DFT results

Formula  Case  Method  Remark  Quadrupole coupling C_Q of ¹⁷O [MHz]
amorphous InGaZnO4 quenched at 270 K/ps  O atom (bonded to 2 In and 2 Zn; 3.45 Å from the defect) at interstitial H (charge -1; as H on metal; nearest metals Ga at 1.6 Å, Zn at 2.5 Å, Zn at 2.8 Å, Ga at 3.1 Å and Ga at 3.2 Å)  HSE06 on r²SCAN geometries  such values missed their lab check; a learned potential made the glass; usually not the lowest form at this charge  2.24